Calculated properties

LuIr2B2N (I4/mmm) by PET-MAD-S 1.6 (machine-learned potential) => V/N 12.1 Å³ per atom